formula  system  theory  remark  length of its Hf-O bond to the surface (before the kick) [Å]  mean length of its Hf-F bonds to the surface (before the kick) [Å]  Hf-F bond length within the group (before the kick) [Å]  total Bader charge of the group (before the kick) [e]  Bader charge of the kicked Hf (before the kick) [e]  mean Bader charge of the F bonded to it (before the kick) [e]
rearranged form of amorphous HfO2 with F, then modified (O replaced by 2 F: 1.7 per nm²)  recoil ejection of HfF from the surface, kick along the outward normal to the group HfF as a whole, which has 1 Hf-O and 6 Hf-F bonds to the surface and whose Hf lies 1.76 Å below the highest atom, 1.19 nm² cell at 0 K  r2SCAN  a learned potential made the glass  2.74  2.13  1.86  2.16  2.79  -0.74